First-principles data

[RPBE on r²SCAN geometries] trigonal Ni-Al compound Ni2Al3 [P-3m1], vacancy-assisted Zn migration, Al-site substitutional–vacancy pair, vacancy also on the Al site (remark: not checked against measurements): solute–vacancy binding energy (positive = attractive) = 0.01 eV
[r²SCAN+rVV10//rev-vdW-DF2] CHC(O)CHCO* + O* -> CC(O)CHCO* + OH* on Rh (100) (remark: not checked against measurements): reaction energy for separately adsorbed reactants and products = 0.05 eV
[ωB97M-V/SMD//B3LYP-D4] first transition state in the aqueous cleavage of the Ge-O bond of Ge(OH)3-OSiH3 (a cluster model of SiGe's oxide) by OH⁻, no further explicit waters, etchant at 1 mol/L, associative path; at this point: Ge-O forms and H transfer: Ge-O WBO (bond to leaving group) = 0.72, partial charge on the central Ge from IAO population analysis = 1.75 e, IAO charge q(O) of the leaving atom = -0.98 e, bond order (Wiberg) of the nascent Ge–O bond = 0.11
[HSE06 hybrid DFT] F on O's site in amorphous In-Ga-Zn oxide (In:Ga:Zn = 2:1:2), at an O site originally bonded to Ga at 1.90 Å, Zn at 2.05 Å, Zn at 2.05 Å, Zn at 2.05 Å (remark: a learned potential made the glass; not checked against measurements; one site in one model): Fermi level, counted upwards from the conduction band minimum, at which the ion takes two electrons and parts into a neutral O vacancy and a distant ion (charge +1) = 0.92 eV
[RPBE on rescaled r²SCAN geometries] cubic Mo [Im-3m], N_i–N_i defect pair, separated by 2.49 Å, 1 host atom adjacent to both, 4 Mo around each N, 108-site supercell (remark: not checked against measurements; the interaction reaches far, so further shells and periodic images may matter): pair binding energy (positive when binding is favorable) = -0.507 eV
[HSE06 hybrid DFT] SiO2 on (110) silicon, added Cl atom (bonded to 1 Si at 2.03 Å; 2.4 Å into the amorphous SiO2 from the interface) at a Si dangling bond (backed by two O and one Si) with added Cl (charge 0; 1.8 Å into the amorphous SiO2 from the interface) in a stack (remark: one small model of the interface): Cl IAO charge (ground state) = -0.28 e
[HSE06 ΔSCF on r²SCAN+rVV10 geometries] bare monoclinic ZrO2(-111), C atom (in C12H29N3Ta; bonded to 2 H, N and C; one of 4 alike) of reacted Ta(NtBu)(NEt2)3 (split into C12H29N3Ta (on O and Zr) and C4H10N (on Zr)), coverage 0.56 per nm² (remark: not checked against measurements; other products may be lower): core-level C 1s binding-energy shift (relative to C bonded to 2 H, N and C in gaseous Ta(NtBu)(NEt2)3, a mean over 6 such atoms) = 0.37 eV
[r2SCAN meta-GGA] a-In–Ga–Zn–O with cation ratio In:Ga:Zn = 1:4:1, O atom (bonded to 4 Ga at 1.97 to 2.11 Å), sample 7, generated by quenching, no defect introduced (remark: such values missed their lab check; a learned potential made the glass): nuclear quadrupole coupling constant C_Q of ¹⁷O = 1.54 MHz, electric-field-gradient (EFG) asymmetry η = 0.76